Simulation summary

ScInO in R-3m, #166, (10-11) facet, film thickness 11.8 Å; DFT (LDA) (remark: doubtful); near-Fermi-level density of states (DOS, window half-width ≈ 0.2 eV) 0.289 states/eV per atom